{"formula": "NaLiS2", "sg": "P3m1, trigonal", "case": "+0.75% isotropic strain within the (0001) plane", "xc": "PBEsol", "hole mass (harmonic mean over directions) [m_e]": 1.442, "energy relative to the unstrained cell [meV/atom]": 0.353, "mean in-plane stress, positive in tension [GPa]": 0.631}
{"formula": "LiAlSe2", "sg": "R3m, rhombohedral", "xc": "PBEsol", "hole mass (harmonic mean over directions) [m_e]": 0.629}
{"formula": "MgVAsO6", "sg": "Cm", "case": "+1.5% uniaxial strain along [001], other dimensions held", "xc": "PBEsol", "remark": "doubtful", "hole mass (harmonic mean over directions) [m_e]": 4.962}
{"formula": "CSi5N8", "sg": "I-4", "xc": "GFN1-xTB (tight binding)", "hole mass (harmonic mean over directions) [m_e]": 2.339}
{"formula": "SnCSi2O8", "sg": "C2", "case": "+3% biaxial strain in the (010) plane", "xc": "PBE+D3(BJ)", "remark": "doubtful", "hole mass (harmonic mean over directions) [m_e]": 3.446}
{"formula": "W2SSe3", "sg": "P3m1, trigonal", "case": "-1.2% isotropic strain within the (0001) plane", "xc": "rev-vdW-DF2", "hole mass (harmonic mean over directions) [m_e]": 0.936, "energy relative to the unstrained cell [meV/atom]": 4.565, "mean in-plane stress, positive in tension [GPa]": -3.025}
{"formula": "Pb2TiSnO6", "sg": "Pmm2", "case": "+1.5% biaxial strain in the (010) plane, other dimensions held", "xc": "vdW-DF-cx", "hole mass (harmonic mean over directions) [m_e]": 0.649}
{"formula": "Hf2ZrSnO8", "sg": "Pmm2, orthorhombic", "xc": "RPBE", "remark": "doubtful", "hole mass (harmonic mean over directions) [m_e]": 1.492}